crystal & symmetry & theory & remark & formation enthalpy [eV/atom] & experimental value \\
\hline
W$_{7}$Co & Im$\bar{3}$m & LDA & doubtful & 0.1 & - \\
ordered Mg$_{0.5}$Cd$_{0.5}$Cl$_2$ & P2/m & PBEsol+D3 & - & -1.7 & - \\
InSbTe$_{2}$ & I4/mcm & PBEsol & - & 0.0 & - \\
Mo$_{4}$S$_{5}$Te$_{3}$ & Pm & SevenNet-0 (machine-learned potential) & doubtful: it includes the strain energy of another functional's geometry & -0.6 & - \\
Al$_{3}$P$_{2}$As & Cm & PET-MAD-S 1.6 (machine-learned potential) & - & -0.7 & - \\
AuAsP$_{2}$O$_{7}$ & C2 & MACE-MPA-0 (machine-learned potential) & - & -1.6 & - \\
Al$_{2}$InGaO$_{6}$ & P$\bar{6}$m2 & PBEsol & - & -2.1 & - \\
HfN & P6$_{3}$/mmc & r2SCAN & doubtful & -2.0 & HfN (Fm-3m): formation enthalpy -369.3 kJ/mol (298 K) \\
CSi$_{3}$O$_{8}$ & R3m & PBE & doubtful: it includes the strain energy of another functional's geometry & -2.2 & - \\
MnFeNi$_{2}$ & P4/mmm & MACE-MPA-0 (machine-learned potential) & - & -0.1 & - \\
Ru$_{2}$IrNi & P$\bar{6}$m2 & PBEsol & - & 0.1 & - \\
Pd$_{2}$GeAl & C222 & PBEsol & - & -0.4 & - \\